According to r²SCAN+rVV10, monoclinic CaIn$_{2}$SnTe$_{4}$ (calcium indium tin telluride) in #10 has a permittivity at 633 nm (ε1) of 12 and a permittivity at 633 nm (ε2) of 23. According to DFT-r2SCAN, tetragonal Mn$_{5}$B$_{3}$ (manganese boride) in #140 has a reflectance (450 nm) of 52 %, a reflectance (550 nm) of 57 %, a reflectance (633 nm) of 58 % and a reflectance (650 nm) of 58 %. According to DFT-r2SCAN, tetragonal MnPd$_{2}$Cu intermetallic in #123 has a field gradient Vzz (Mn) of -1.02 ×10²¹ V/m², a field gradient's asymmetry (Mn) of 0.00, a quadrupole coupling size (Mn) of 8.12 MHz, a highest NQR line (Mn) of 2.44 MHz, a field gradient Vzz (Pd) of -4.50 ×10²¹ V/m² and a field gradient's asymmetry (Pd) of 0.82. According to DFT-r2SCAN, rhombohedral Sc$_{3}$WFe$_{8}$ intermetallic in #160 has an electrons per atom (filled shells, Sc 3d) of 2.0, a band centre from the Fermi level (filled shells, Sc 3d) of -1.89 eV, an electrons per atom (filled shells, W 5d) of 5.0, a band centre from the Fermi level (filled shells, W 5d) of -2.55 eV, an electrons per atom (filled shells, Fe 3d) of 6.8 and a band centre from the Fermi level (filled shells, Fe 3d) of -2.44 eV. According to r²SCAN+U, YNiO3 in P63cm has a mean Bader charge (Y) of 2.24 e, a mean Bader charge (Ni) of 1.44 e and a mean Bader charge (O) of -1.23 e. At the r²SCAN+rVV10 level, C15H15N3O3S in P-1 shows an electron density of states mass of 5.9 m_e, an effective density of conduction states at 300 K of 3.6e+20 per cm³, a distance to the next conduction band of 0.15 eV, a hole mass of 11 m_e, a hole density of states mass of 7.6 m_e and an effective density of valence states at 300 K of 5.3e+20 per cm³. According to r²SCAN+rVV10 shifted to the HSE06 gap, trigonal LiTlRuBr$_{6}$ (lithium thallium ruthenium bromide) in #149 has a refractive index at long wavelengths of 2.68, an electronic permittivity of 7.16, a refractive index at 589 nm of 2.67, a birefringence at long wavelengths of 0.006, a birefringence at 589 nm of 0.064 and an onset of direct absorption at 1 per μm of 1.05 eV. At the DFT-HSE06 level, monoclinic VMgSi$_{2}$O$_{6}$ in #15 shows a calculated least direct gap of 3.10 eV. At the DFT-r2SCAN level, ScHfRuIr in F-43m shows a mean Bader basin volume (Sc) of 9.5 Å³, a mean Bader basin volume (Hf) of 12.6 Å³, a mean Bader basin volume (Ru) of 20.6 Å³ and a mean Bader basin volume (Ir) of 24.2 Å³. At the r²SCAN+rVV10 level, rhombohedral Li$_{4}$SmTm$_{3}$Te$_{8}$ (lithium samarium thulium telluride) in #166 shows a mean electron mass of 0.42 m_e. According to DFT-r2SCAN, tetragonal Zr$_{3}$Au$_{4}$Sn$_{4}$ intermetallic in #121 has a volume of 24.3 Å³/atom. According to DFT-r2SCAN, hexagonal ordered Hf$_{0.5}$Zr$_{0.5}$N in #194 has an electrons per atom (filled shells, Hf 5d) of 2.2, a band centre from the Fermi level (filled shells, Hf 5d) of -5.28 eV, an electrons per atom (filled shells, Zr 4d) of 2.6, a band centre from the Fermi level (filled shells, Zr 4d) of -3.52 eV, an electrons per atom (filled shells, N 2p) of 4.1 and a band centre from the Fermi level (filled shells, N 2p) of -5.44 eV. According to r²SCAN+rVV10, C14H11CdClN4S in P-1 has a shear modulus of 3.7 GPa, a Young's modulus of 10.3 GPa, a Poisson ratio of 0.38, a density of 1.93 g/cm³, a hydrostatic bulk modulus of 12.5 GPa and a universal anisotropy index of 8.7. According to DFT-r2SCAN, triclinic Mn$_{2}$Pd$_{5}$Pt$_{2}$ intermetallic in #2 has a shear modulus of 62.7 GPa, a Young's modulus of 168 GPa, a Poisson ratio of 0.34, a density of 12.8 g/cm³, a hydrostatic bulk modulus of 179 GPa and a universal anisotropy index of 1.0. According to r²SCAN+rVV10, C20H16Cl2N2O4Zn2 in P-1 has an electron mass within layers of 3.9 m_e, an electron density of states mass of 7.5 m_e, an effective density of conduction states at 300 K of 5.1e+20 per cm³, a distance to the next conduction band of 0.49 eV, a hole mass of 16 m_e and a hole mass within layers of 17 m_e. At the r²SCAN+rVV10 level, rhombohedral ordered SnTe$_{0.5}$Se$_{0.5}$ in #160 shows a mean Bader basin volume (Sn) of 27.3 Å³, a mean Bader basin volume (Te) of 39.0 Å³ and a mean Bader basin volume (Se) of 31.3 Å³. According to r²SCAN+rVV10, monoclinic C$_{16}$H$_{15}$FN$_{2}$Pd in #15 has an electron density of states mass of 10 m_e, an effective density of conduction states at 300 K of 8.4e+20 per cm³, a distance to the next conduction band of 0.00 eV, a hole mass of 13 m_e, a hole density of states mass of 12 m_e and an effective density of valence states at 300 K of 1.1e+21 per cm³. At the r²SCAN+rVV10 shifted to the HSE06 gap level, monoclinic RbLiZnCl$_{4}$ (rubidium lithium zinc chloride) in #11 shows an onset of direct absorption at 1 per μm of 5.97 eV, a calculated onset above band gap of 0.15 eV, an onset of direct absorption at 10 per μm of 6.73 eV, a direct absorption at 589 nm of 0.00 per μm and an efficiency of an ideal solar cell 0.5 μm thick by direct absorption of 0.0 %. At the r²SCAN+rVV10 level, orthorhombic La$_{5}$Ge$_{2}$Bi$_{2}$ in #64 shows a band centre from the Fermi level (filled shells, Ge 4p) of -1.73 eV, an electrons per atom (filled shells, Bi 6s) of 1.6, a band centre from the Fermi level (filled shells, Bi 6s) of -10.79 eV, an electrons per atom (filled shells, Bi 6p) of 3.7 and a band centre from the Fermi level (filled shells, Bi 6p) of -2.33 eV. According to r²SCAN+rVV10, KAg3Po2 in C2/m has a mean Bader charge (K) of 0.79 e, a mean Bader charge (Ag) of 0.07 e and a mean Bader charge (Po) of -0.50 e. According to DFT-r2SCAN, monoclinic Ni$_{4}$RuPt$_{3}$ intermetallic in #12 has a states at the Fermi level of 1.19 per eV per atom. At the DFT-r2SCAN level, rhombohedral CaScAu$_{4}$Al$_{2}$ intermetallic in #166 shows a field gradient Vzz (Ca) of -0.55 ×10²¹ V/m², a field gradient's asymmetry (Ca) of 0.00, a quadrupole coupling size (Ca) of 0.546 MHz, a highest NQR line (Ca) of 0.117 MHz, a field gradient Vzz (Sc) of -0.99 ×10²¹ V/m² and a field gradient's asymmetry (Sc) of 0.00. According to DFT-r2SCAN, YMg2Ir in Cmcm has a volume of 21.4 Å³/atom. According to DFT-r2SCAN, ScTeO3Cl in Pnma has a field gradient Vzz (Cl) of 4.55 ×10²¹ V/m², a field gradient's asymmetry (Cl) of 0.29, a quadrupole coupling size (Cl) of 8.99 MHz and a highest NQR line (Cl) of 4.55 MHz.